| Formula | Symmetry | System | Method | Remark | Result |
|---|---|---|---|---|---|
| SbBiTeSe2 | Cm | - | r²SCAN+D3(BJ) | - | average distance from the Bi site to its first coordination shell 2.792 Å |
| NaMgRhH6 | F-43m | - | AM05 | - | C44 33.35 GPa; Voigt-Reuss-Hill Poisson ratio ν_VRH 0.229; polycrystalline P-wave velocity 5.408 km s⁻¹; speed of sound (shear waves, polycrystal) 3.205 km s⁻¹; Debye temperature from elastic wave velocities 514.4 K |
| MoW2Ru3Ni6 | C2/m | - | PBEsol | - | polycrystalline P-wave velocity 6.111 km s⁻¹; speed of sound (shear waves, polycrystal) 3.283 km s⁻¹; Debye temperature from elastic wave velocities 472.3 K |
| MgTiRhGa | F-43m | - | r²SCAN | - | ΔHf -0.58 eV atom⁻¹ |
| WPt3 | P4/mmm | - | LDA | - | density of states within about 0.2 eV of the Fermi energy 0.654 states/eV per atom; avg. Fermi velocity vF 6.047 10⁵ m/s |
| TaB2 | Pmmn | - | PET-OMAD-S (machine-learned potential) | without LO-TO splitting | ω_max(Γ) 736 cm^-1 |
| ordered Ti0.2Zr0.8 | I4/m | - | PET-OMat-S (machine-learned potential) | - | mean atomic volume 22.1 Å³/atom |
| ZrTiGe | P4/nmm | - | PBEsol+DMFT | - | largest long-lived d-shell local moment in the paramagnetic state 0.316 Bohr magnetons; max. instantaneous d moment 1.661 Bohr magnetons; ratio of the quasiparticle effective mass to the band mass 1.258 |
| Ca3Se2Te | P-3m1 | at 2 GPa | DD-PBE0 | - | calculated bandgap 2.33 eV |
| Zr2As2S | I4/mmm | - | PBEsol | - | ΔHf -0.79 eV atom⁻¹ |
| MgGa2SiN4 | I-42m | +1.5% biaxial strain in the (001) plane | PBEsol | - | mean atomic volume 11.1 Å³/atom |
| Cd3Au3Ag2 | C2/m | - | r²SCAN | - | mean nearest-neighbour (NN) distance of cadmium for a coordination number of 12 2.970 Å |
| Zr2SSeTe2 | P3m1 | at 1 GPa | rVV10 | - | mean atomic volume 27.2 Å³/atom |
| La2AuAg3 | Pmm2 | at 4 GPa | PET-OMat-S (machine-learned potential) | - | lowest zone-centre optic mode frequency (negative when imaginary) 55.61 cm^-1 |
| BaCrNiAs2 | I-4m2 | +1.2% biaxial strain in the (100) plane | PET-OMat-S (machine-learned potential) | - | mean atomic volume 21.4 Å³/atom |
| MgIr2Sn2 | P-3m1 | - | MACE-MPA-0 (machine-learned potential) | without LO-TO splitting | ω_max(Γ) 270 cm^-1 |
| CaSnTe2 | P4/mmm | (001)-plane biaxial strain: -3% | LDA | - | strain energy Es 25.36 meV/atom; mean in-plane stress (negative in compression) -4.806 GPa |
| Ba2OsBiO6 | R-3 | - | PBEsol | not the ground state; doubtful: the gap is so narrow that the bands may be inverted | hole effective mass (harmonic mean over directions) 1.879 m_0 |
| YSc2Au3 | P4/mmm | - | LDA | - | ΔHf -0.85 eV atom⁻¹ |
| MgAg2Al2 | C2/m | at 1.5 GPa | LDA | - | density of states within about 0.2 eV of the Fermi energy 0.242 states/eV per atom |
| BaZnO2 | Cmcm | (001) biaxial strain, ε∥ = -1.5%, ε⊥ = 0 | LDA | - | calculated bandgap 2.59 eV |
| Sr2IrRuFe2Si4 | C222 | - | r²SCAN | - | cell parameter a 5.758 Å; lattice constant b 10.65 Å; c lattice constant 5.760 Å; density 6.513 g cm⁻³; average distance from each atom to its closest neighbor 2.523 Å |
| Y4Ag3AuTe2 | Imm2 | - | PBEsol | - | mean atomic volume 25.6 Å³/atom |
| MgNiAl2 | Cmcm | - | r²SCAN | - | mean atomic volume 15.5 Å³/atom |